Computed values

Compound & Symmetry & System & Method & Formation energy [eV] \\
\hline
PdTlF3 & Pm-3m, #221 & neutral Tl vacancy, 40-atom simulation cell, with respect to the elemental phases & r²SCAN+SOC & 1.60 \\